Simulation summary

| formula | case | method | remark | result |
|---|---|---|---|---|
| GaN(10-10) (clean surface) | surface Ga atom (bonded to 4 N, and to Al of the adsorbate; 1.1 Å below the adsorbate-free surface's top heavy atom) beside reacted AlMe2Cl (split into CH3AlCl (on Ga and N) and CH3 (on Ga)), 1.01 nm⁻² coverage | r2SCAN on r2SCAN+rVV10 geometries | other products may be lower | Bader charge of Ga (ground state) 1.56 e; Bader charge of Ga (with the core hole, counting its charge) 1.87 e |
| pristine iridium (111) substrate | O atom (bonded to C and Ir; one of 3 alike) of intact adsorbed Ir(acac)3, 0.63 nm⁻² coverage | r2SCAN+rVV10 | - | bond length O-C 1.28 Å; bond length O-Ir 2.00 Å; height above the adsorbate-free surface's top heavy atom 4.5 Å |
| Si3≡Si• dangling bond near the HfO2/Si(001) interface | 0.6 Å into the Si from interface 1, the upper (001) face of Si against HfO2, total charge 0, reaction: Si-H + NH3 → Si-NH2 + H2 | HSE06 | one path at one site in one model; the bonds that change differ from those named; not checked against measurements | forward barrier 0.32 eV; reverse barrier 0.49 eV; reaction energy (final less initial state) -0.17 eV |
| InGaZnO4 (amorphous, surface OH: 6.9 nm⁻²) | band of the bend of OH bonded to Ga and In (mixed with the Al-O stretch of O bonded to Al and two Zn; the 3rd highest in wavenumber of 3 such; one mode per cell) at the reacting site after the step O-H* + O-AlCl2* → (O)2AlCl* + HCl (earlier: AlCl3 monomer binds at O-H and loses Cl as HCl), cell area 1.2 nm² | r2SCAN+rVV10 | such values missed their lab check in r2SCAN+rVV10; one small patch, and a learned potential made the glass; other bonds also changed, which the equation doesn't show; the product may have lower forms | harmonic wavenumber 810 cm-1 |
| aqueous cleavage of the Si-O bond of Si(CH3)(OH)2-OSiH3 (a cluster model of a low-k organosilicate) by water (helped by acetic acid) | 3 extra explicit H2O, [etchant] = 1 M, associative pathway | ωB97M-V/C-PCM//B3LYP-D4 | this method missed its lab check | Gibbs energy of the reactant complex relative to the separated reactants (25 °C) 19.0 kJ/mol; Gibbs energy of the intermediate relative to the separated reactants (adduct, 25 °C) 71.5 kJ/mol; Gibbs energy of the second transition state relative to the separated reactants (Si-O breaks and 2 H transfers, 25 °C) 96.8 kJ/mol; Gibbs energy of the product complex relative to the separated reactants (25 °C) 24.6 kJ/mol |
| amorphous multicomponent oxide with In, Ga and Zn cations in a mole ratio of 5:1:6 | Zn atom (bonded to 4 O; 3.72 Å from the defect) at an O vacancy (charge 0; the missing O was bonded to 2 In and 2 Zn; nearest metals In at 1.6 Å, In at 1.9 Å, Zn at 2.3 Å, Zn at 2.7 Å and Zn at 2.9 Å) | HSE06 on r2SCAN geometries | such values missed their lab check; a learned potential made the glass | quadrupole coupling C_Q of ⁶⁷Zn -19.5 MHz |
| amorphous SiBCN with 8% H (modelled as Si28B24N54C8H10) | reaction Si-C + CH3OH → Si-OCH3 + H-C of one molecule with one Si-C bond, at one 1.9 Å bond picked as typical, with the attacked Si bonded to 2 N and 2 C, and the leaving C to 2 B and 2 Si at angles of 95°, 115° and 130° to the bond | r2SCAN+rVV10 | the glass is a bond-switching model; other bonds change too; this glass's gap and easiest reactions may be those of defects; the attacked bond doesn't fully break | zero-point correction to the transition-state energy (relative to the free gas and the empty glass) 0.00 eV; zero-point correction to the reaction energy (from the free gas and the empty glass) 0.10 eV |
| Cl loss from cyclo[CH(SiCl3)CHCHCHCH]* to the surface, giving cyclo[CH(SiCl2)CHCHCHCH]* + Cl*, on Si/Ti-terminated Ti5Si3(0001) | - | harmonic transition-state theory on optB88-vdW//rev-vdW-DF2 | the same calculation in rev-vdW-DF2 missed its lab check on barriers; the program warned about an electronic state | log10 of the forward rate constant in s⁻¹ (200 °C) 8.7; log10 of the forward rate constant in s⁻¹ (300 °C) 9.4; log10 of the forward rate constant in s⁻¹ (400 °C) 10.0; log10 of the backward rate constant in s⁻¹ (300 °C, per site at unit coverages) -14.0; log10 of the reaction probability per collision from the gas (300 °C) 0.0 |